GGA-PBE gives SnHgTl$_{2}$Te$_{4}$ [I$\bar{4}$2m, no. 121] a net magnetic moment μ of 0.00 μB/atom.

r²SCAN+U gives NaCrTcO4 [Cm] a D$_{calc}$ of 4.63 g/cm3 and a formation energy ΔE$_{cp}$ relative to the most competing phases of 24 meV per atom.

r²SCAN+U fit to orders gives orthorhombic lanthanum ferrite [Pnma, no. 62] (transition: Néel) a Curie-Weiss temperature from energy mapping of -1021 K, a spin-wave bandwidth from exchange constants fitted to magnetic orderings of 91 meV and a magnon speed from a fit to the energies of magnetic configurations of 31.2 km s⁻¹. Measurements on it find a Curie-Weiss temperature of -2000 K (very approximate, Curie-Weiss law poorly obeyed).

r²SCAN+rVV10 predicts that RbF3 [R-3m] has a volume per atom of 15.9 A^3/atom.